Computed values

ScK₃H₅F in P1 by DFT-HSE06 → mean nearest-neighbour distance of H 1.999 angstrom